Calculated properties

When a Mo6SiZn(2 1 0) slab (Pm-3) is calculated with r²SCAN, the work function is 4.39 eV.
We ran r²SCAN on a GeS3Y4(01-18) slab (R-3m) and found that its work function is 2.84 eV.
When the (010) surface of Ti2Pd2Au (Cmcm) is calculated with r²SCAN, the work function is 4.44 eV.
When a Ge2Pd2Sr(1 0 5) slab (I4/mmm) is calculated with r²SCAN, the work function is 3.36 eV.
When a L12 Co3Pt(1 1 0) slab is calculated with r²SCAN, the work function is 4.63 eV.
We ran r²SCAN on the (104) surface of Sc4AuAl3 (P4/mmm) and found that its work function is 3.75 eV.
When an Au4MgPd4(1 1 0) slab (I4/mmm) is calculated with r²SCAN, the work function is 5.03 eV.
When the (10-10) surface of Ti6GeN (R-3m) is calculated with r²SCAN, the work function is 2.98 eV.